crystal & symmetry & case & observed & functional & remark & result \\
\hline
InAlSe2 & P-1 & (010) surface, 20.2 Å film & - & TM & - & IP 5.00 eV \\
HfPdTe$_{4}$ & P$\bar{3}$m1, No. 164 & - & - & r²SCAN+SOC & doubtful & density of states within about 0.4 eV of the Fermi energy 0.393 states/eV per atom \\
Rh$_{5}$AgIn$_{4}$(101) surface & P4/mmm, No. 123 & 9.4 Å film & - & r²SCAN+D3(BJ)-ATM & - & work function 3.93 eV \\
Pd7In3 & C2/m & neutral Pd-on-In antisite (next to 12 Pd), 30-atom cell, Pd-rich & - & PET-MAD-S 1.6 (machine-learned potential) & - & defect formation energy -0.02 eV \\
Ba$_{2}$Pd$_{6}$GeAs & R$\bar{3}$m, No. 166 & neutral Ba vacancy defect, 30-atom cell, from the pure elements & - & HSE06 & doubtful: it includes the strain energy of another functional's geometry & defect formation energy 3.43 eV \\
NbO$_{2}$ & Cmcm, No. 63 & - & NbO2 (deformed rutile, I41/a): formation enthalpy = -188.9 kcal/mol (298.15 K, third-law analysis of data at 1177-1361 K, equilibrium with Cr) & optB88-vdW & doubtful: it includes the strain energy of another functional's geometry & ΔH$_{f}$ -2.67 eV per atom \\
AgSn5Sb4 & I4/mmm & (100) surface, 12.0 Å film & - & PBEsol & - & calculated E$_{g}$ 0.00 eV \\
Sc$_{2}$S$_{3}$(10$\bar{1}$0) surface & R$\bar{3}$c, No. 167 & 7.4 Å film & - & PET-MAD-S 1.6+D3(BJ) (machine-learned potential) & - & surface energy per unit area 0.78 J/m² \\
ScIn2Ga2N5 & Cm & - & - & r²SCAN+SOC & - & average volume per atom 13.6 A^3/atom \\
NbRhSi & Pnma, No. 62 & neutral Si on the Rh site, 24-atom cell, from the pure elements & - & PBEsol & - & defect formation energy 1.70 eV \\
ordered InP$_{0.625}$As$_{0.375}$ & P3m1, No. 156 & Si substitutional on P (site 5 of 5), 1 in 15 & - & HSE06 & doubtful & calculated widest band gap in the vicinity of the Fermi level 0.769 eV \\
HfRhNiSn(110) surface & F$\bar{4}$3m, No. 216 & 6.7 Å film & - & r²SCAN+rVV10 & - & density of states within about 0.2 eV of the Fermi energy 0.617 states/eV per atom \\
BaCaZnNSb & P2$_{1}$/m, No. 11 & - & - & PBEsol & - & energy relative to the composition-weighted average of Ca$_{2}$ZnNSb and Ba$_{2}$ZnNSb in their P21/m forms -14.78 meV atom⁻¹ \\
Hf$_{3}$Zr$_{2}$CN$_{4}$ & I4mm, No. 107 & - & - & HSE06 & - & calculated E$_{g}$ 0.00 eV \\
TiPd & - & thin (010)-oriented layer, about 11 Å thick (on the ordered crystal's own axes), with Au for the outermost Pd & - & HISS & - & work function 4.62 eV \\
Ba5Bi2P & P-1 & neutral Bi vacancy, 32-atom cell & - & rev-vdW-DF2 & - & density of states within about 0.4 eV of the Fermi energy 0.667 states/eV per atom \\